Computed values

According to HSE06 hybrid DFT, a germanium vacancy (V_Ge) in the vicinity of the Ge(001)-HfO2 interface (HfO2/Ge(001) interface 1 at the upper face of the Ge, 1.8 Å deep in Ge, site with Ge coordination number 4) (remark: one site in one model; the defect moves or rebonds away from this site; includes a wider rearrangement of the stack; this method missed its lab check) has a (+3/+2) charge transition level above the Ge VBM of 0.03 eV, an E_CBM(Ge) − ε(+3/+2) of 0.63 eV, a defect level (+3/+2) above E_V of a-HfO2 of 1.90 eV and an energy from the +3/+2 transition level up to the amorphous HfO2 CBM of 3.65 eV.

At the r2SCAN meta-GGA level, a germanium vacancy (V_Ge) in the vicinity of the Ge(001)-Al2O3 interface (0.6 Å into the Ge from interface 1, the upper (001) face of Ge against Al2O3, at a site bonded to 2 Ge + 2 O) (remark: one site in one model; a metastable level in HSE06; the defect moves or rebonds away from this site; its rebonding leaves an atom further out short of a bond; not converged with the cell's size; the same calculation in HSE06 missed its lab check) shows a (-3/-4) charge transition level above the Ge VBM of 0.12 eV.

At the HSE06 hybrid DFT level, an O3≡Ge• dangling bond near the GeO2/Ge(111) interface (at a depth of 5.9 Å in amorphous GeO2 from interface 2) (remark: one site in one model; this method missed its lab check) shows a (0/-1) charge transition level above the Ge VBM of 0.50 eV, an E_CBM(Ge) − ε(0/-1) of 0.16 eV, a defect level (0/-1) above E_V of a-GeO2 of 3.85 eV and an energy from the 0/-1 transition level up to the amorphous GeO2 CBM of 1.34 eV.

According to HISS, a germanium vacancy (V_Ge) in the vicinity of the Ge(001)-SiO2 interface (3.4 Å deep on the Ge side of interface 1, 4 Ge bonds at the site) (remark: one site in one model; a nearby site is lower; a lower state of another sort isn't counted; not converged with the cell's size; the same calculation in HSE06 missed its lab check) has a (0/-1) charge transition level above the Ge VBM of 0.15 eV.